1. ZnTe: PBEsol on HSE06 bands + SOC isotropically averaged electron mobility μe at room temperature 1421 cm² V⁻¹ s⁻¹, average in-plane electron mobility at room temperature (strain plane) 1421 cm² V⁻¹ s⁻¹, electron drift mobility at room temperature, perpendicular to the strain plane 1421 cm² V⁻¹ s⁻¹, isotropically averaged hole mobility (T = 300 K) 167.1 cm² V⁻¹ s⁻¹, 300 K average hole mobility in the plane of the applied strain 167.1 cm² V⁻¹ s⁻¹, μh (300 K, perpendicular to the strained plane) 167.1 cm² V⁻¹ s⁻¹ [experiment: electron mobility 340 cm²/(V s) (sphalerite, 298 K), hole mobility 100 cm²/(V s) (298 K)]